Simulation summary

Calculations on monoclinic Ca₂MnO₆Ru (P2₁/c, monoclinic) with r2SCAN meta-GGA yield a bulk elastic modulus of 173 GPa.
With r2SCAN meta-GGA, we obtain for TaMn7Ni8As8 (F-43m) a bulk elastic modulus of 134 GPa.
Calculations on monoclinic BLiO₄Si (Pc, monoclinic) with r2SCAN meta-GGA yield a bulk elastic modulus of 101 GPa.
Calculations on orthorhombic CdHf₂O₆Sr (Pmn2₁, orthorhombic) with r2SCAN meta-GGA yield a bulk elastic modulus of 176 GPa.
With r2SCAN meta-GGA, we obtain for orthorhombic CoHPd₂Tl (Pmmm, orthorhombic) a bulk elastic modulus of 141 GPa.
Calculations on rhombohedral BeMgMo₂N₄ (R3m, rhombohedral) with r2SCAN meta-GGA yield a bulk elastic modulus of 269 GPa.
Calculations on TaFe3Ru4 (P-6m2) with r2SCAN meta-GGA yield a bulk elastic modulus of 224 GPa.
Calculations on NiSeO3 (Pnma) with r²SCAN+U yield a bulk elastic modulus of 115 GPa.
With r2SCAN meta-GGA, we obtain for TbMnO3 (Pnma) a bulk elastic modulus of 174 GPa. Measurements on it find a bulk modulus of 188 GPa (orthorhombic distorted perovskite, powder, 298 K, Birch-Murnaghan fit, synchrotron high-pressure XRD).
Calculations on triclinic BBe₂NO₆ (P1, triclinic) with r2SCAN meta-GGA yield a bulk elastic modulus of 81 GPa.
Calculations on LiVO2 (I41/amd) with r²SCAN+U yield a bulk elastic modulus of 132 GPa.
With r²SCAN+rVV10, we obtain for rhombohedral CdInSb₂Sr (R3̄m, rhombohedral) a bulk elastic modulus of 43 GPa.
Calculations on cubic AgBrPb₃Se₃ (Pm3̄m, cubic) with r²SCAN+rVV10 yield a bulk elastic modulus of 51 GPa.
Calculations on Cu8Si (F-43m) with r2SCAN meta-GGA yield a bulk elastic modulus of 163 GPa.
Calculations on hexagonal CsF₁₃Zr₃ (P6₃mc, hexagonal) with r2SCAN meta-GGA yield a bulk elastic modulus of 41 GPa.
Calculations on tetragonal AgCuI₂ (I4̄2d, tetragonal) with r²SCAN+rVV10 yield a bulk elastic modulus of 39 GPa.
With r2SCAN meta-GGA, we obtain for rhombohedral La₃O₁₃PaTh₃ (R3̄, rhombohedral) a bulk elastic modulus of 160 GPa.
With r²SCAN+U, we obtain for Li3Mn(CO3)3 (Ama2) a bulk elastic modulus of 51 GPa.
Calculations on hexagonal Mn₃Ni₂Th (P6/mmm, hexagonal) with r2SCAN meta-GGA yield a bulk elastic modulus of 102 GPa.
Calculations on monoclinic Mn₂Nb₂Si (C2/m, monoclinic) with r2SCAN meta-GGA yield a bulk elastic modulus of 154 GPa.
With r²SCAN+U+rVV10, we obtain for orthorhombic CuO (cupric oxide) (Pbcm, orthorhombic) a bulk elastic modulus of 128 GPa.
With r2SCAN meta-GGA, we obtain for monoclinic B₃Ni₄ a bulk elastic modulus of 235 GPa.
With r2SCAN meta-GGA, we obtain for tetragonal As₂ClLi₃Ni₂ (I4/mmm, tetragonal) a bulk elastic modulus of 44 GPa.
With r2SCAN meta-GGA, we obtain for orthorhombic MnNb₃ (Immm, orthorhombic) a bulk elastic modulus of 197 GPa.